B at the fcc Rh Σ5 (210)[001] symmetric tilt GB, 1 solute atom per 0.81 nm² by r2SCAN meta-GGA (remark: not checked against measurements; the host has moments that may be an artifact) → segregation energy of the interstitial solute to the free surface, referenced to an interstitial site in bulk Rh, most favourable site on either fracture surface (negative favours segregation) -0.99 eV